First-principles data

At the r²SCAN level, an O atom (bonded to 1 Ga and 2 Zn; 3.55 Å from the defect) at an O vacancy holding one H (charge -1; as H on metal; the missing O was bonded to 1 In and 2 Zn; nearest metals Zn at 1.6 Å, Zn at 1.9 Å, In at 2.0 Å, Zn at 3.0 Å and Zn at 3.1 Å) in non-crystalline In–Ga–Zn oxide with [In]:[Ga]:[Zn] = 1:1:2 (remark: not checked against measurements; a learned potential made the glass; it may ionize in a larger cell; metals trap two of the electrons, and in HSE06 such forms are almost never as stable as charge +1; without the cell's charged background, about 0.2 eV higher per unit of positive charge; with the core hole its sign may differ) shows an initial-state ΔBE(O 1s) vs. the O mean in the defect-free film of -0.22 eV and a defect-induced initial-state shift in the O 1s binding energy of the same atom of -0.19 eV.
According to r²SCAN, an O atom (bonded to 2 In and 1 Zn; 3.19 Å from the defect) at interstitial H (charge -1; as a hydroxyl; nearest metals Zn at 2.5 Å, In at 2.6 Å, In at 2.7 Å, Zn at 2.8 Å and In at 2.8 Å) in amorphous InZnO_x (In/Zn = 1/1) (remark: not checked against measurements; a learned potential made the glass; it may ionize in a larger cell; metals trap two of the electrons, and in HSE06 such forms are almost never as stable as charge +1; includes a lasting rearrangement of the glass; without the cell's charged background, about 0.2 eV higher per unit of positive charge; with the core hole its sign may differ) has an initial-state ΔBE(O 1s) vs. the O mean in the defect-free film of -0.54 eV and a defect-induced initial-state shift in the O 1s binding energy of the same atom of 0.04 eV.
At the r²SCAN level, an O atom (bonded to 1 In, 1 Ga and 1 Zn; 3.41 Å from the defect) at an O vacancy holding one H (charge -1; as H on metal; the missing O was bonded to 1 Ga and 2 Zn; nearest metals Ga at 1.8 Å, Zn at 2.3 Å, Zn at 2.7 Å, In at 3.1 Å and Ga at 3.8 Å) in InGaZnO4 (amorphous, low density, 4.75 g/cm³) (remark: not checked against measurements; a learned potential made the glass; metals trap two of the electrons, and in HSE06 such forms are almost never as stable as charge +1; without the cell's charged background, about 0.2 eV higher per unit of positive charge; with the core hole its sign may differ) shows an initial-state ΔBE(O 1s) vs. the O mean in the defect-free film of -0.37 eV and a defect-induced initial-state shift in the O 1s binding energy of the same atom of 0.12 eV.
According to r²SCAN, an O atom (bonded to 1 In and 2 Zn; 3.10 Å from the defect) at an O vacancy (charge 0; the missing O was bonded to 2 Ga and 1 Zn; nearest metals Zn at 1.6 Å, Ga at 1.6 Å, Ga at 1.6 Å, Ga at 3.1 Å and Ga at 3.3 Å) in amorphous In-Ga-Zn oxide (In:Ga:Zn = 1:2:1) (remark: not checked against measurements; a learned potential made the glass; with the core hole its sign may differ) has an initial-state ΔBE(O 1s) vs. the O mean in the defect-free film of -0.22 eV and a defect-induced initial-state shift in the O 1s binding energy of the same atom of 0.00 eV.